Computed values

At the HSE06 level, the Li16Ta2ON8(10-17) surface (space group R-3, no. 148) (terminated by N (out of LiTaN2), with Li, a half-occupied layer of Li, a half-occupied layer of Li, N, LiTaN (out of LiTaN2) and 2 Li beneath, from the bulk band edges) shows an ionization potential (IP) of 4.88 eV.